Simulation summary

* interstitial H at the interface between SiO2 and Si0.5Ge0.5(001) strained to the Si lattice, 5.4 Å deep in the amorphous SiO2 measured from interface #1, number of bonds: 1 to O for charge +1 e, 1 to Si for charge -1 e: HISS (remark: one site in one model; one charge is only metastable; its depth differs with its charge; the same calculation in HSE06 missed its lab check) ε(+1/0) − E_VBM, Si0.5Ge0.5 1.06 eV
* a Si vacancy near the interface of pseudomorphic Si0.5Ge0.5 on Si(001), 4.8 Å into the Si from interface 1, at a site bonded to 4 Si: r²SCAN (remark: one site in one model; one charge is only metastable; a nearby site is lower; a lower state of another sort isn't counted; the same calculation in HSE06 missed its lab check) ε(+2/+1) − E_VBM, Si0.5Ge0.5 -0.45 eV